Task: estimate the r2SCAN+rVV10 result for B2 AlIr.
Answer: density 13.67 g/cm3, energy relative to competing phases -139 meV atom⁻¹, crystal binding energy relative to isolated atoms 6.69 eV atom⁻¹ and DOS at the Fermi level 0.18 per eV per atom
In the lab, AlIr (Pm-3m) shows a density of 13.709 g/cm³ (X-ray).